Task: estimate the ωB97X-D3(BJ) result for gaseous [(AlH3)2]⁻ (doublet, rearranged, anion of: aluminium trihydride dimer).
Answer: ZPE correction 1.082 eV, lowest harmonic wavenumber ν̃_min 15 cm⁻¹ and highest normal-mode frequency (harmonic) 1859 cm⁻¹

Q: What does r²SCAN+rVV10 give for a Mo atom (in Cl3MoO; bonded to O and 3 Cl, and to 2 Ru of the surface) of the adsorbed product of the step MoOCl4 → MoOCl3* + Cl* on pristine Ru(0001) (areal coverage of 0.99 per square nanometer) (remark: the product may have lower forms)?
A: The bonded Mo–O distance is 1.78 angstrom, the length of the shortest molybdenum–chlorine bond is 2.37 angstrom, the max. Mo-Cl bond distance is 2.70 angstrom, the d_min(Mo_ads–Ru_surf) is 2.38 angstrom, the length of the longest bond from molybdenum to surface ruthenium is 2.78 angstrom and the height relative to the topmost heavy atom of the surface before adsorption is 2.0 angstrom.

Q: What does scalar-relativistic ωB97M-V give for a free pair of neutral zirconium and lead atoms (lowest state identified, atoms colliding head-on, vs. initial relative kinetic energy) (remark: not checked against measurements; lacks spin-orbit coupling, which matters here)?
A: The minimum interatomic separation R_min in a collision at 1 eV is 2.173 angstrom, the minimum interatomic separation R_min in a collision at 3 eV is 2.050 angstrom, the minimum interatomic separation R_min in a collision at 10 eV is 1.831 angstrom, the minimum interatomic separation R_min in a collision at 30 eV is 1.571 angstrom and the minimum interatomic separation R_min in a collision at 100 eV is 1.260 angstrom.

Q: What does r2SCAN give for the Al_Si–Bi_Si complex in Si (charge state 0) (remark: such values missed their lab check; one k-point can split like atoms by about 0.3 eV; the frozen core may make Si's shifts 10 to 20% too large)?
A: The Si 2p ΔBE (initial state, defective minus perfect crystal, 3-atom average at 3.0 Å from the defect center) is -0.52 eV, the Si 2p ΔBE (initial state, defective minus perfect crystal, 3-atom average at 3.3 Å from the defect center) is 0.23 eV, the Si 2p ΔBE (initial state, defective minus perfect crystal, 5-atom average at 4.0 Å from the defect center) is -0.03 eV, the Si 2p ΔBE (initial state, defective minus perfect crystal, 3-atom average at 4.7 Å from the defect center) is -0.08 eV and the Si 2p ΔBE (initial state, defective minus perfect crystal, 2-atom average at 5.8 Å from the defect center) is 0.09 eV.

Task: estimate the r²SCAN+rVV10//rev-vdW-DF2 result for atomic hydrogen adsorbed on rhodium (211) with oxygen preadsorbed at 7.5 atoms/nm² (1.07 nm² surface supercell) (remark: the same calculation in rev-vdW-DF2 missed its lab check on clean surfaces; the slab's lower magnetic state isn't used).
Answer: formation energy referenced to gas-phase H2 -0.44 eV and change in E_ads with respect to the pristine surface (positive = less strongly bound) 0.24 eV

Task: estimate the PBEsol result for Al-doped polar orthorhombic ZrO2 (Pca2₁) with Al on 18.8% of cation sites and charge-compensating vacancies on 4.69% of O sites (fully relaxed, one Zr26Al6O61 special quasirandom structure (SQS), single-domain, x_1 along the long axis and x_3 along P, with P referenced to fluorite) (remark: not checked against measurements; the polar phase is strongly distorted).
Answer: piezoelectric coefficient e31 -0.44 C/m2, piezoelectric coefficient e32 -1.44 C/m2, piezoelectric coefficient e15 0.06 C/m2 and piezoelectric coefficient e24 1.02 C/m2

Task: estimate the HSE06 result for the Cr adatom defect in free-standing monolayer MoS2 (2H phase).
Answer: favoured charge state q for EF in the middle of the gap 1 e, stable charge state, max. 1 e and minimum stable defect charge q_min 0.00 e

Task: estimate the rev-vdW-DF2 result for atomic H adsorbed on Al/Ni-terminated NiAl(110) precovered with 6.4 CN per nm² (0.94 nm² cell) (remark: this method missed its lab check on clean surfaces).
Answer: formation energy referenced to gas-phase H2 -0.10 eV and change in E_ads with respect to the pristine surface (positive = less strongly bound) 0.21 eV